Simulation summary

| Crystal | Space group | Functional | Volume [Å³ per atom] |
|---|---|---|---|
| TiSi | C2/c | r2SCAN meta-GGA | 14.8 |